Computed values

RbC₂N₃, thin (100)-oriented layer, thickness ≈ 9 Å; PBEsol; conduction band minimum below the vacuum level 1.76 eV
tin oxide SnO₂ in P6₃mc, atomically thin sheet, 1 ML; LDA; conduction band minimum below the vacuum level 5.85 eV; vs observed: SnO2 (P42/mnm): electron affinity 4.8 eV